Computed values

Q: What does HSE give for a neutral barium vacancy defect in Ba2LaO6Ru (No. 2) (30-atom simulation cell) (remark: not the ground state)?
A: The calculated gap between filled and empty levels is 0.000 eV, the net spin moment of the cell is 7 μB and the largest spin moment on one atom is 1.882 μB.

Q: What does GGA-PBEsol give for a neutral indium vacancy defect (site 3 of 4) in As3Ga2In4P3 (No. 6) (24-atom simulation cell)?
A: The calculated gap between filled and empty levels is 0.000 eV.

Q: What does HSE give for a nickel atom occupying a vanadium lattice site (site 1 of 2) in CrGaO6V2 (No. 146) (substitution level 1/8)?
A: The calculated gap between filled and empty levels is 0.000 eV, the net spin moment of the cell is 3 μB and the largest spin moment on one atom is 2.813 μB.

Task: estimate the GGA-PBEsol result for Pb8S5Se3 (P1).
Answer: calculated gap between filled and empty levels 0.171 eV

Task: estimate the r2SCAN+rVV10+SOC result for a neutral boron-on-phosphorus antisite (next to 2 B) in BGa3NP3 (No. 38) (32-atom simulation cell).
Answer: calculated gap between filled and empty levels 0.000 eV

Task: estimate the HSE result for a magnesium atom occupying a tin lattice site (site 6 of 6) in GeSi7Sn6 (No. 44) (substitution level 1/12).
Answer: calculated gap between filled and empty levels 0.000 eV

Q: What does r2SCAN-L give for laitakarite (Bi4Se3)?
A: The calculated gap between filled and empty levels is 0.000 eV.

Q: What does r2SCAN+D3(BJ) give for a neutral sulfur vacancy defect (next to 3 Zr) in HfSSe3Zr (No. 156) (48-atom simulation cell) (remark: doubtful: the moment doesn't fit the electron count, so bands are partly filled on this k-mesh)?
A: The calculated gap between filled and empty levels is 0.000 eV.